Simulation summary

gas-phase reaction Si(OCH3)3(CH2CH2CH3) + cyclo[NHSiH2NHSiH2] → Si(OCH3)2(CH2CH2CH3)(NHSiH2NHSiH2OCH3), second reactant: a molecular model of a silazane ring of two Si; surface modeled: silicon nitride
functional: ωB97X-D3(BJ)
Hirshfeld charge on the less positive Si at the reaction site in the product: 0.41 e
Hirshfeld charge on the more positive Si at the reaction site in the product: 0.50 e